Relaxed structures from a DFT study of H on N's site at the threading mixed (a+c) dislocation in AlN (P63mc)

They can include metastable forms and reference structures, such as a clean host or a free molecule. Learned potentials proposed many of the starting structures, and made any amorphous part.

The defect in the dipole's cell (Al336HN335, charge +2), relaxed in r2SCAN:
672
Lattice="18.421 -18.8895 1.8583 18.7425 18.8895 -2.6399 0 0 9.9566" pbc="T T T"
N 13.546 11.775 -1.677
N 22.884 11.665 -1.557
N 16.702 11.737 -1.468
Al 27.466 7.279 -1.421
N 19.823 11.698 -1.431
N 15.283 14.496 -1.358
Al 25.923 9.883 -1.282
N 18.451 14.417 -1.252
N 21.541 14.382 -1.29
Al 24.424 7.227 -1.084
Al 13.501 9.921 -1.132
Al 26.057 4.6 -1.041
Al 15.116 7.191 -0.989
Al 22.865 9.885 -1.007
Al 24.448 12.538 -1.032
N 17.286 17.147 -0.974
N 20.368 17.098 -0.982
Al 18.261 7.21 -0.879
Al 21.364 7.207 -0.909
Al 16.654 9.911 -0.936
Al 19.781 9.896 -0.893
Al 15.136 12.641 -0.925
Al 16.844 4.508 -0.79
Al 19.965 4.517 -0.76
Al 23.037 4.527 -0.831
Al 18.293 12.595 -0.796
Al 21.395 12.575 -0.83
Al 27.901 2.049 -0.703
Al 34.482 0.96 -0.635
Al 31.43 1.195 -0.621
Al 18.698 1.815 -0.567
Al 21.786 1.819 -0.582
Al 24.863 1.86 -0.64
Al 16.942 15.323 -0.605
Al 20.054 15.283 -0.583
Al 23.596 -0.879 -0.351
N 31.89 4.706 -0.354
Al 26.631 -0.786 -0.324
Al 29.536 -0.465 -0.329
Al 18.89 18.002 -0.277
Al 25.465 -3.573 -0.069
Al 9.439 0.45 -0.07
Al 33.41 3.684 -0.094
N 30.4 -4.305 0.036
N 7.088 4.408 -0.01
Al 6.542 0.777 0.052
Al 3.48 0.865 0.059
Al 27.189 -6.275 0.222
Al 13.183 -3.675 0.227
Al 28.66 -3.539 0.176
N 28.939 4.723 0.294
N 8.836 7.091 0.317
Al 5.421 3.533 0.39
N 10.376 4.261 0.488
N 27.416 7.292 0.457
N 10.41 9.904 0.484
Al 30.365 -6.164 0.589
N 8.713 -4.651 0.618
Al 8.616 3.426 0.605
Al 30.537 4.064 0.647
N 25.883 9.905 0.602
Al 11.766 -6.353 0.695
Al 7.192 6.198 0.71
N 11.969 7.104 0.669
N 7.164 -7.256 0.777
N 26.046 4.581 0.838
N 24.406 7.226 0.802
N 13.522 9.932 0.785
N 32.64 -1.606 0.904
Al 28.994 6.482 0.866
N 15.132 7.183 0.923
N 22.841 9.898 0.884
N 24.397 12.574 0.855
Al 10.251 -8.993 0.96
Al 10.267 -3.851 0.979
N 13.689 4.402 0.973
N 18.273 7.204 1.024
N 21.366 7.203 0.987
Al 27.457 9.051 1.027
N 16.662 9.919 0.971
N 19.774 9.905 1.006
N 15.149 12.663 0.985
Al 32.218 -3.432 1.117
N 16.869 4.488 1.118
N 19.989 4.502 1.141
N 23.056 4.51 1.062
Al 10.364 6.11 1.056
N 18.276 12.618 1.106
N 21.36 12.602 1.065
Al 8.738 -6.394 1.188
N 5.808 -4.564 1.153
N 31.444 1.356 1.246
N 28.018 2 1.165
Al 11.941 8.954 1.217
N 34.48 1.019 1.275
N 12.511 1.604 1.333
N 15.624 1.756 1.321
N 18.727 1.796 1.337
N 21.826 1.8 1.32
N 24.924 1.829 1.262
Al 25.967 6.376 1.304
N 19.998 15.32 1.318
N 16.895 15.352 1.3
Al 27.594 3.784 1.395
Al 13.562 6.246 1.43
Al 24.397 9.005 1.364
Al 13.524 11.758 1.386
N 7.785 -1.96 1.492
Al 12.17 3.43 1.549
Al 22.923 6.314 1.548
Al 15.08 9.008 1.473
Al 22.899 11.664 1.532
N 4.709 -1.83 1.597
N 11.323 -1.333 1.63
N 14.365 -0.998 1.636
N 17.458 -0.922 1.577
N 20.547 -0.91 1.551
N 23.624 -0.898 1.551
N 26.653 -0.822 1.558
Al 34.267 -0.823 1.621
N 29.558 -0.65 1.583
Al 16.72 6.306 1.606
Al 19.841 6.31 1.641
Al 18.221 9.008 1.587
Al 21.326 8.994 1.553
Al 16.691 11.715 1.602
Al 19.821 11.687 1.648
N 18.835 18.046 1.622
N 22.308 -14.393 1.712
N 19.187 -14.344 1.723
Al 7.371 -3.739 1.716
Al 31.381 -0.495 1.722
Al 15.333 3.575 1.726
Al 24.614 3.64 1.659
Al 15.263 14.438 1.701
N 19.26 -3.615 1.765
N 22.363 -3.617 1.758
N 25.494 -3.585 1.844
N 9.414 0.483 1.793
Al 18.463 3.609 1.786
Al 21.558 3.611 1.767
N 33.367 3.763 1.776
Al 18.433 14.385 1.821
Al 21.528 14.36 1.793
Al 18.825 -17.989 1.943
N 16.127 -14.283 1.872
N 20.924 -11.69 1.873
N 24.074 -11.743 1.94
N 22.55 -9.022 1.946
N 20.948 -6.317 1.887
N 24.075 -6.322 1.94
N 16.186 -3.634 1.865
N 6.55 0.819 1.942
Al 26.537 1.022 1.932
N 17.825 -11.649 1.961
N 19.43 -8.993 1.958
N 17.851 -6.307 1.961
Al 4.378 -3.638 1.971
Al 14.139 0.831 2.014
N 3.496 0.896 1.957
Al 17.215 0.895 2
Al 20.305 0.905 1.992
Al 23.405 0.923 1.968
Al 29.762 1.877 2.02
N 16.345 -8.975 2.118
N 25.694 -9.04 2.077
N 27.214 -6.29 2.134
N 13.158 -3.756 2.094
N 28.635 -3.548 2.06
Al 33.045 1.978 2.07
Al 17.28 17.101 2.113
Al 20.35 17.068 2.096
Al 20.72 -15.301 2.211
N 14.77 -11.595 2.217
N 14.784 -6.336 2.176
Al 19.033 -1.803 2.221
Al 22.114 -1.8 2.209
Al 28.161 -1.771 2.192
Al 11.175 0.521 2.178
Al 17.652 -15.266 2.288
Al 15.96 -1.823 2.286
Al 25.185 -1.759 2.25
Al 9.485 -1.486 2.332
Al 6.332 -1.016 2.274
Al 3.227 -0.925 2.329
N 5.441 3.571 2.297
Al 19.368 -12.584 2.446
Al 22.467 -12.623 2.428
N 13.269 -8.96 2.431
Al 20.826 -4.508 2.392
Al 23.942 -4.503 2.429
Al 12.907 -1.964 2.391
N 30.385 3.718 2.403
Al 20.983 -9.905 2.515
Al 19.411 -7.199 2.527
Al 22.511 -7.216 2.509
N 30.41 -6.153 2.509
Al 17.751 -4.503 2.456
N 8.628 3.432 2.495
Al 16.316 -12.537 2.622
N 11.726 -11.576 2.642
Al 17.901 -9.877 2.61
Al 24.102 -9.942 2.569
Al 25.642 -7.22 2.629
N 11.716 -6.332 2.574
Al 14.725 -4.543 2.648
Al 27.096 -4.47 2.604
N 7.22 6.221 2.62
Al 16.35 -7.194 2.685
Al 8.187 1.589 2.65
Al 5.102 1.741 2.655
Al 2.018 1.798 2.657
N 28.955 6.396 2.742
Al 27.246 -9.963 2.771
N 10.202 -8.978 2.841
N 10.14 -3.653 2.754
Al 31.972 4.609 2.765
N 8.854 8.927 2.829
Al 14.845 -9.835 2.86
Al 28.801 -7.146 2.896
N 27.419 9.008 2.908
Al 13.309 -12.435 3.003
Al 13.299 -7.189 2.997
N 32.157 -3.437 2.997
N 10.419 6.117 2.978
N 8.682 -6.349 3.067
Al 11.702 -4.539 3.09
Al 30.445 -4.34 3.12
Al 7.094 4.369 3.053
N 11.974 8.95 3.133
Al 11.789 -9.82 3.245
N 25.93 6.324 3.189
N 27.534 3.679 3.269
N 13.589 6.234 3.34
N 24.367 8.979 3.252
N 13.544 11.778 3.302
Al 10.26 -7.224 3.435
N 12.15 3.443 3.441
Al 29.054 4.68 3.418
N 22.893 6.283 3.443
Al 8.807 7.076 3.378
N 15.096 9.01 3.383
N 21.311 8.985 3.448
N 22.884 11.666 3.422
N 34.22 -0.782 3.515
N 16.718 6.294 3.511
N 19.822 6.291 3.541
N 18.219 9.008 3.49
Al 10.382 9.893 3.546
N 16.7 11.739 3.51
N 19.822 11.699 3.547
N 7.271 -3.657 3.582
N 31.414 -0.473 3.584
Al 29.614 -0.42 3.589
N 15.313 3.556 3.632
N 24.569 3.592 3.55
Al 10.426 4.288 3.575
Al 27.467 7.276 3.554
N 15.277 14.502 3.616
Al 8.828 -4.609 3.735
N 18.434 3.583 3.69
N 21.52 3.577 3.666
Al 11.951 7.111 3.729
Al 25.924 9.883 3.696
N 18.447 14.419 3.726
N 21.539 14.382 3.689
N 18.835 -17.954 3.844
N 26.507 0.966 3.839
N 29.623 1.425 3.813
Al 13.501 9.923 3.847
Al 7.208 -7.233 3.875
N 4.307 -3.593 3.863
N 14.114 0.797 3.91
N 17.184 0.862 3.9
N 20.273 0.871 3.894
N 23.376 0.883 3.871
Al 26.062 4.6 3.937
Al 24.425 7.227 3.895
Al 24.448 12.538 3.946
Al 32.638 -1.692 3.986
N 32.992 2.048 3.968
Al 13.665 4.443 4.034
Al 15.116 7.192 3.989
Al 16.654 9.912 4.043
Al 22.865 9.885 3.971
N 17.259 17.144 4.015
N 20.36 17.098 3.998
N 20.731 -15.272 4.114
N 19.004 -1.834 4.121
N 22.107 -1.828 4.112
N 28.362 -1.629 4.137
N 11.156 0.553 4.053
Al 23.041 4.526 4.147
Al 18.262 7.21 4.099
Al 21.365 7.206 4.07
Al 19.781 9.896 4.085
Al 15.135 12.643 4.052
Al 21.395 12.576 4.148
N 17.647 -15.233 4.184
N 15.924 -1.862 4.182
N 25.234 -1.78 4.157
N 9.43 -1.387 4.237
N 6.271 -0.963 4.176
N 3.166 -0.878 4.23
Al 16.845 4.508 4.189
Al 19.967 4.517 4.219
Al 18.292 12.596 4.182
N 19.362 -12.564 4.343
N 22.478 -12.597 4.331
Al 5.82 -4.585 4.251
N 20.807 -4.525 4.293
N 23.948 -4.511 4.337
N 12.889 -2.019 4.27
Al 34.486 0.964 4.345
Al 24.887 1.856 4.335
Al 27.951 2.042 4.268
N 20.978 -9.895 4.415
N 19.389 -7.206 4.424
N 22.51 -7.216 4.414
N 17.713 -4.531 4.351
Al 31.42 1.185 4.44
Al 12.511 1.67 4.403
Al 15.605 1.787 4.395
Al 18.701 1.815 4.411
Al 21.796 1.819 4.395
Al 16.935 15.319 4.378
Al 20.051 15.282 4.396
N 16.288 -12.518 4.51
N 17.877 -9.872 4.503
N 24.116 -9.928 4.477
N 25.666 -7.209 4.542
N 14.666 -4.58 4.532
N 27.145 -4.435 4.519
N 8.135 1.65 4.541
Al 17.364 -17.046 4.574
N 16.307 -7.211 4.574
Al 7.733 -2.036 4.591
Al 20.529 -0.891 4.628
Al 23.624 -0.874 4.631
Al 26.745 -0.79 4.644
N 1.963 1.841 4.556
N 5.055 1.787 4.554
N 31.881 4.719 4.615
N 14.798 -9.857 4.746
Al 4.681 -1.864 4.675
Al 11.297 -1.209 4.726
Al 14.352 -0.953 4.712
Al 17.441 -0.896 4.654
Al 18.876 18.002 4.701
Al 19.236 -14.374 4.805
Al 22.336 -14.42 4.786
N 28.837 -7.146 4.814
Al 19.246 -3.596 4.844
Al 22.343 -3.6 4.832
N 13.237 -12.506 4.879
N 13.241 -7.222 4.881
Al 16.185 -3.605 4.95
Al 25.477 -3.564 4.911
Al 9.44 0.45 4.908
Al 33.408 3.705 4.873
Al 16.207 -14.311 4.969
Al 24.072 -11.755 5.009
Al 17.867 -11.658 5.048
Al 20.943 -11.701 4.951
Al 19.443 -8.988 5.04
Al 22.547 -9.019 5.02
Al 17.856 -6.292 5.045
Al 20.941 -6.304 4.965
Al 24.057 -6.308 5.013
N 11.62 -4.619 4.959
N 30.403 -4.294 5.016
Al 6.543 0.777 5.031
Al 3.482 0.866 5.037
N 7.088 4.409 4.968
N 11.741 -9.858 5.125
Al 25.677 -9.038 5.145
Al 28.683 -3.451 5.141
Al 16.374 -8.97 5.208
Al 27.199 -6.26 5.199
Al 13.184 -3.675 5.205
Al 14.824 -11.62 5.314
N 10.203 -7.261 5.314
Al 14.806 -6.31 5.271
N 28.939 4.726 5.28
N 8.836 7.092 5.296
Al 5.422 3.534 5.368
N 27.412 7.294 5.433
Al 13.314 -8.963 5.525
N 10.376 4.261 5.467
N 10.41 9.907 5.463
Al 30.361 -6.158 5.564
N 8.713 -4.65 5.596
Al 8.617 3.426 5.584
Al 30.54 4.109 5.646
N 11.969 7.105 5.647
N 25.882 9.906 5.58
Al 11.787 -11.592 5.74
Al 11.766 -6.353 5.673
Al 7.193 6.199 5.689
N 7.164 -7.256 5.755
N 26.048 4.579 5.816
Al 28.989 6.49 5.842
N 24.406 7.225 5.781
N 13.522 9.932 5.763
N 24.397 12.575 5.833
Al 10.251 -8.993 5.938
N 32.531 -1.599 5.902
N 15.132 7.183 5.901
N 16.662 9.918 5.95
N 22.841 9.898 5.863
Al 10.267 -3.851 5.957
N 13.689 4.402 5.951
N 23.059 4.509 6.04
Al 10.364 6.111 6.034
N 18.274 7.204 6.002
N 21.366 7.203 5.965
Al 27.455 9.053 6.005
N 19.774 9.905 5.984
N 21.36 12.602 6.044
N 15.15 12.662 5.962
N 5.807 -4.564 6.132
Al 32.184 -3.453 6.075
N 16.869 4.488 6.097
N 19.99 4.502 6.119
N 18.276 12.619 6.084
Al 8.738 -6.394 6.166
N 34.47 1.007 6.245
N 24.945 1.824 6.239
N 28.064 1.98 6.152
Al 11.941 8.954 6.195
N 31.341 1.233 6.321
N 12.511 1.604 6.311
N 15.625 1.756 6.3
N 18.731 1.796 6.315
N 21.834 1.8 6.298
Al 25.967 6.374 6.282
Al 24.397 9.005 6.342
N 19.997 15.32 6.296
N 16.891 15.35 6.283
Al 27.595 3.774 6.361
Al 13.562 6.246 6.408
Al 13.525 11.757 6.362
N 17.303 -17.001 6.471
N 7.784 -1.96 6.471
N 20.558 -0.909 6.529
N 23.656 -0.894 6.529
H 29.589 -0.942 6.509
Al 12.17 3.43 6.527
Al 22.924 6.313 6.526
Al 15.08 9.007 6.451
Al 21.326 8.994 6.531
Al 22.899 11.664 6.51
N 4.706 -1.83 6.576
N 11.323 -1.333 6.608
N 14.367 -0.998 6.614
N 17.462 -0.921 6.555
N 26.779 -0.829 6.553
Al 34.212 -0.827 6.585
Al 24.617 3.637 6.635
Al 16.721 6.306 6.584
Al 19.841 6.309 6.619
Al 18.221 9.007 6.565
Al 16.692 11.715 6.58
Al 19.821 11.687 6.626
N 18.823 18.046 6.598
N 22.309 -14.392 6.691
N 19.189 -14.343 6.702
Al 7.371 -3.739 6.694
N 19.263 -3.614 6.743
N 22.37 -3.615 6.736
Al 15.334 3.575 6.704
Al 21.56 3.611 6.744
N 33.346 3.745 6.739
Al 15.261 14.436 6.681
N 16.187 -3.633 6.843
N 25.509 -3.583 6.82
Al 31.21 -0.58 6.811
N 9.413 0.482 6.771
Al 18.464 3.609 6.764
Al 18.432 14.387 6.801
Al 21.528 14.36 6.772
Al 18.826 -17.987 6.921
N 16.136 -14.272 6.854
N 20.925 -11.688 6.852
N 24.075 -11.741 6.918
N 17.829 -11.645 6.94
N 19.432 -8.991 6.937
N 22.552 -9.02 6.924
N 17.852 -6.305 6.939
N 20.951 -6.315 6.866
N 24.079 -6.317 6.919
Al 4.377 -3.639 6.949
N 6.549 0.819 6.92
N 3.494 0.896 6.935
Al 23.415 0.924 6.945
Al 26.56 1.02 6.909
Al 14.14 0.831 6.992
Al 17.217 0.895 6.978
Al 20.31 0.905 6.969
Al 33.031 1.948 7.017
N 16.347 -8.972 7.097
N 25.697 -9.035 7.055
N 27.226 -6.277 7.107
N 13.158 -3.755 7.072
N 28.68 -3.489 7.055
Al 29.741 1.938 7.109
Al 17.257 17.108 7.078
Al 20.342 17.069 7.072
Al 20.721 -15.301 7.19
N 14.774 -11.59 7.196
N 14.785 -6.335 7.154
Al 19.039 -1.802 7.198
Al 22.13 -1.798 7.185
Al 25.226 -1.756 7.208
Al 11.175 0.522 7.156
Al 17.654 -15.264 7.269
Al 15.962 -1.822 7.264
Al 9.485 -1.486 7.31
Al 6.33 -1.016 7.252
Al 3.222 -0.925 7.308
N 5.44 3.57 7.275
Al 19.37 -12.582 7.424
Al 22.469 -12.622 7.406
N 13.27 -8.959 7.409
Al 17.753 -4.502 7.435
Al 20.83 -4.505 7.37
Al 23.95 -4.497 7.408
Al 12.908 -1.964 7.369
Al 28.235 -1.736 7.354
N 30.39 3.717 7.404
Al 20.984 -9.904 7.493
Al 24.104 -9.939 7.547
Al 19.412 -7.197 7.506
Al 22.514 -7.213 7.487
N 30.41 -6.151 7.486
N 8.627 3.432 7.473
Al 16.32 -12.531 7.602
N 11.725 -11.571 7.621
Al 17.903 -9.875 7.589
Al 25.649 -7.212 7.604
N 11.716 -6.332 7.552
Al 14.726 -4.542 7.627
Al 27.115 -4.453 7.566
Al 8.187 1.588 7.628
Al 5.1 1.74 7.633
Al 2.014 1.796 7.635
N 7.22 6.22 7.598
Al 27.247 -9.961 7.749
Al 16.352 -7.192 7.663
N 10.14 -3.652 7.732
N 28.952 6.4 7.717
Al 14.846 -9.831 7.838
N 10.201 -8.977 7.82
Al 31.988 4.607 7.759
N 8.854 8.925 7.807
Al 28.804 -7.144 7.876
N 27.418 9.009 7.887
Al 13.311 -12.425 7.977
Al 13.299 -7.188 7.975
N 8.682 -6.348 8.045
N 32.158 -3.451 7.967
Al 7.094 4.368 8.031
N 10.419 6.116 7.956
Al 11.702 -4.538 8.068
Al 30.458 -4.342 8.107
N 11.974 8.949 8.112
Al 11.789 -9.816 8.223
N 27.527 3.674 8.232
N 25.931 6.324 8.168
N 24.367 8.979 8.23
N 13.589 6.234 8.318
Al 10.259 -7.223 8.413
N 12.149 3.443 8.419
Al 29.036 4.692 8.401
N 22.892 6.283 8.42
Al 8.807 7.074 8.356
N 15.097 9.009 8.361
N 21.311 8.985 8.427
N 34.175 -0.779 8.475
N 24.563 3.593 8.526
N 16.717 6.293 8.489
N 19.821 6.291 8.519
N 18.22 9.008 8.468
Al 10.382 9.891 8.525
N 7.271 -3.657 8.56
N 15.312 3.555 8.61
N 21.517 3.577 8.643
Al 10.425 4.287 8.554
Al 8.828 -4.609 8.714
N 31.201 -0.595 8.677
N 18.432 3.583 8.668
Al 11.951 7.11 8.707
N 18.829 -17.956 8.822
N 4.306 -3.593 8.841
N 23.36 0.882 8.848
N 26.468 0.964 8.811
Al 7.207 -7.232 8.854
N 14.113 0.797 8.888
N 17.182 0.861 8.877
N 20.267 0.871 8.871
N 29.568 1.357 8.861
N 33.006 2.031 8.892
Al 32.606 -1.7 8.961
N 11.155 0.553 9.032
Al 13.664 4.443 9.012
N 20.728 -15.274 9.092
N 18.998 -1.836 9.098
N 22.089 -1.832 9.086
N 25.183 -1.798 9.107
N 17.641 -15.24 9.164
Al 5.82 -4.584 9.23
N 12.888 -2.019 9.248
N 15.921 -1.862 9.16
N 28.254 -1.673 9.203
N 9.429 -1.387 9.215
N 6.27 -0.963 9.155
N 3.162 -0.879 9.208
N 19.359 -12.567 9.321
N 22.477 -12.599 9.309
N 17.711 -4.533 9.329
N 20.803 -4.528 9.27
N 23.939 -4.518 9.316
N 20.976 -9.897 9.393
N 19.387 -7.209 9.402
N 22.507 -7.22 9.392
Al 12.51 1.67 9.381
Al 15.603 1.787 9.373
N 16.283 -12.526 9.49
N 17.875 -9.876 9.482
N 24.115 -9.931 9.455
N 25.662 -7.217 9.517
N 14.665 -4.581 9.511
N 27.124 -4.462 9.48
N 8.134 1.65 9.52
N 1.961 1.84 9.534
N 5.054 1.787 9.532
Al 17.356 -17.054 9.552
N 16.306 -7.213 9.553
Al 7.732 -2.036 9.569
Al 17.438 -0.896 9.632
Al 20.519 -0.892 9.606
N 14.796 -9.86 9.724
Al 4.679 -1.863 9.653
Al 11.296 -1.209 9.703
Al 14.35 -0.953 9.69
Al 19.232 -14.377 9.783
Al 22.334 -14.421 9.764
N 28.835 -7.148 9.795
Al 19.243 -3.597 9.821
Al 22.337 -3.602 9.81
Al 16.196 -14.324 9.941
N 13.233 -12.515 9.854
Al 20.941 -11.702 9.929
N 13.241 -7.223 9.859
Al 20.939 -6.307 9.943
N 11.619 -4.619 9.937
Al 16.184 -3.605 9.928
Al 24.071 -11.757 9.986
Al 17.864 -11.662 10.027
Al 19.442 -8.991 10.018
Al 22.545 -9.022 9.998
Al 17.855 -6.293 10.023
Al 24.054 -6.314 9.99
N 11.741 -9.86 10.104
Al 25.675 -9.043 10.122
Al 16.372 -8.972 10.187
Al 14.805 -6.31 10.249
Al 14.821 -11.623 10.292
N 10.203 -7.261 10.292
Al 13.314 -8.964 10.504
Al 11.786 -11.593 10.72
N 17.3 -17.007 11.449
